Simulation summary

| Formula | Space group | Case | Functional | Remark | Result |
|---|---|---|---|---|---|
| trigonal BiLiRbF6 | P-31c, trigonal | - | r²SCAN | - | conduction-band effective mass 9.40 m0 |
| orthorhombic Co7Hf2 | Fmmm, orthorhombic | - | r2SCAN + spin-orbit coupling | - | Hf orbital magnetic moment (spin quantization axis along [−0.07 0 1]) -0.020 μB; Hf orbital magnetic moment (spin quantization axis along [1 0 0.01]) -0.030 μB |
| tetragonal Pt3VLa2Si4 | P-4m2, tetragonal | - | r²SCAN | - | abs(CQ) for V 0.198 MHz; highest NQR transition frequency for V 0.042 MHz |
| Gd0.875Y0.125VO4 | I4_1/amd, tetragonal | disordered solid solution | r²SCAN | - | net spin magnetization 0.00 Bohr magnetons per atom |
| monolayer In2Se3-oct stacked on monolayer PbI2 | - | - | r2SCAN+rVV10 with HSE06 band edges | this method failed a lab check: barrier for holes | barrier height for holes going from PbI2 to In2Se3-oct 0.081 eV |
| orthorhombic VScSb | Pnma, orthorhombic | - | r2SCAN + spin-orbit coupling | - | magnetic anisotropy energy density 0.0050 MJ/m³; magnetocrystalline anisotropy energy 0.0019 meV per magnetic atom |
| rhombohedral In4Pd2IrBa | R-3m, rhombohedral | Mössbauer signal from 193Ir nuclei | r²SCAN | - | quadrupolar splitting for Ir -0.31 mm/s; electric field gradient Vzz at Ir -2.02 ×10²¹ V/m²; quadrupole asymmetry parameter for iridium 0.00 |
| triclinic ThAg2RbCl8 | P-1, triclinic | - | r2SCAN+rVV10 shifted to the HSE06 gap | - | direct optical absorption coefficient α at λ = 589 nm 5.0 per μm |
| brannerite-type V2CuO6 | C2/m, monoclinic | Cu 2p XPS peak, reference: copper, in space group 225 | r²SCAN | Divalent Cu's line probably comes out about 2 eV too low, so even the shift's sign may be wrong | core-level binding energy referenced to the VBM 930.58 eV; shift in binding energy -2.12 eV; final-state part of the XPS binding energy shift -1.43 eV |
| Ba3Sc4O9 | R-3m | Fe on Sc's site, site 6c at 0 0 0.28, in the growth that favours it most | r2SCAN with HSE06 band edges | further charges may be stable | formation energy (charge +2, Fermi level at VBM) -2.03 eV; formation energy (charge +1, Fermi level at VBM) -0.78 eV |
| tetragonal Al2NiCr | P4/mmm, tetragonal | - | r2SCAN + spin-orbit coupling | - | magnetic anisotropy energy density -0.23 MJ/m³; magnetocrystalline anisotropy energy -0.075 meV per magnetic atom |
| tetragonal AgBa2SbO6 | I4/m, tetragonal | - | HSE06 + spin-orbit coupling | - | undoped Seebeck coefficient at 900 K in the density-of-states scattering model -733 uV/K |